Computed values

Within r2SCAN, a Si dangling bond (backed by three Si, a model of the Pb1 centre) with added F near the interface of interface between SiO2 and Si(001) in model 2 (1.1 Å on the silicon side of interface no. 2) (remark: one site in one model; shallow levels aren't counted; a lower structure may be missing) is found to have a stable defect charge state q from VBM to CBM of Si of 0.00 e.
Within r2SCAN, Ga on Si's site near the interface of Si4O5N2 on Si(001) (1.6 Å into the amorphous Si4O5N2 from interface 2, at a site bonded to 1 N + 3 O) (remark: one site in one model; shallow levels aren't counted) is found to have a stable defect charge state q from VBM to CBM of Si of -1 e.
a Si vacancy with added 4 H near the interface of HfSiO4 on Si(001) (3.1 Å beneath the top (001) surface of Si in contact with HfSiO4, interface 1) was studied in HISS (remark: one site in one model; shallow levels aren't counted), where its stable defect charge state q from VBM to CBM of Si equals 0.00 e.